AgAl5 (P4/mmm) / DFT (LDA) / density of states within about 0.4 eV of the Fermi level: 0.373 states/eV per atom
Cr3Ru (P4/mmm, no. 123) / SevenNet-l3i5 (machine-learned potential) (remark: doubtful: it relaxed to a cell whose proportions differ from the given one's by over 8%) / lowest optical phonon at the zone centre (negative if imaginary): -81.45 cm⁻¹
Rb2NaP (P63/mmc), neutral P vacancy, 32-atom cell / DFT (LDA) (remark: doubtful: the moment doesn't fit the electron count, so bands are partly filled on this k-mesh) / computed gap between filled and empty levels: 0.000 eV
(001) PtCu4 surface (I4/m, no. 87), 7.4 Å thick film / DFT (LDA) / computed band gap: 0.00 eV
LaScO3 (P2_1/m, no. 11) / SevenNet-l3i5+D3(BJ) (machine-learned potential) (remark: without LO-TO splitting) / top optical phonon: 597 cm-1
(100) NpCu2Ge2 surface (I4/mmm, no. 139), 6.0 Å thick film / DFT-r2SCAN / work function: 4.10 eV
PbFCl-type CaHCl (P4/nmm), Na substituting for Ca, 1 in 8 / DFT-HSE06 (remark: doubtful) / net spin moment of the cell: 0.500 μB / largest spin moment on one atom: 0.077 μB
MgTiZn (P4/nmm, no. 129), indium dopant on a magnesium site (In_Mg), site fraction 1/8 / BEEF-vdW / density of states within about 0.4 eV of the Fermi level: 0.789 states/eV per atom
K2Hg2AsSb (P3m1, no. 156) / PET-OMat-S (machine-learned potential) / shear modulus (Hill average): 13.13 GPa / Young's modulus (Hill average): 32.54 GPa / elastic constant C11: 64.30 GPa / elastic constant C12: 23.59 GPa / elastic constant C13: 6.20 GPa / elastic constant C33: 21.16 GPa
Pt2Al3 (P-3m1, no. 164), lead dopant on an aluminum site (Pb_Al) (11-fold site), site fraction 1/27 / DFT-HSE06 (remark: doubtful: it includes the strain energy of another functional's geometry) / substitution energy: 2.43 eV
CaRuO3, (001)-oriented slab, thickness of about 8 Å, with substitution of the outermost O by Se / optPBE-vdW / net moment: 0.11 μB/atom
(100) BaPd2GeAs surface (I4/mmm, no. 139), 8.8 Å thick film / DFT-r2SCAN / mean distance to the nearest neighbour: 2.695 Å / distance between the film's outermost nuclei: 6.796 Å / shortest distance between two atoms: 2.483 Å